| Formula | Space group | Case | Method | Remark | Result |
|---|---|---|---|---|---|
| (100) MoNi10B3 surface | Fm-3m | spin polarisation off | r2SCAN | - | surface energy per unit area 2.59 J/m² |
| (116) Zr3Ni4Sn3 surface | I-4m2 | spin polarisation off | r2SCAN | - | work function 4.11 eV |
| (10-10) CrSi2N4 surface | P63/mmc | - | r2SCAN+rVV10 | - | work function 6.75 eV |
| Sc5Si4 | Pnma | - | r2SCAN | - | E_form -0.82 eV atom⁻¹ |
| NaTl3Cr2V2Cl12 | P1 | - | r2SCAN | the magnetic order is undecided | largest atom-resolved magnetic moment 3.37 Bohr magnetons; volume magnetization μ0M 0.00 T; energy of the lowest non-ferromagnetic order relative to the ferromagnetic state -81 meV per magnetic atom |
| PZT 75/25 | Pm | - | r2SCAN+rVV10 | - | total magnetic moment per atom 0.00 μ_B/atom |
| (0001) C8H surface | P-3m1 | - | r2SCAN+rVV10 | - | IP 3.51 eV |
| alpha-SrCr2O4 | - | - | r2SCAN+U | - | elastic shear modulus 63 GPa; elastic modulus 164 GPa |
| TaOI2 | C2/m | - | HSE06 | - | calculated Eg (direct) 1.86 eV; calculated electronic band gap Eg with SOC included 1.62 eV |
| (XeF2)(TeF6) | R-3 | - | r2SCAN+rVV10 | - | D_calc 3.66 g/cc; E_hull (compound itself excluded from the hull) 44 meV per atom; cohesive energy 2.67 eV atom⁻¹ |
| ordered Fe3Sn0.5Ge0.5 | P-6m2 | - | r2SCAN | - | atomic volume 13.3 Å3/atom |
| (11-20) calcium zirconate surface | R3c | - | r2SCAN | - | IP 6.18 eV |